VASP (PBEsol with hybrid band edges) run on cubic (3C) SiC with aluminum doping of 10^19.5 cm⁻³, grown at 2100 °C, an anion share of 0.9 and a hydrogen pressure of 10^−1 bar (remark: hydrogen from H2 or its compound with the anion, whichever gives it the lower chemical potential) finished: log10 of the hole concentration in cm⁻³ = 19.50, acceptor ionisation energy = 0.0839 eV, log₁₀ of the solute saturation concentration in cm⁻³ = 20.11, supersaturation in energy terms = -0.489 eV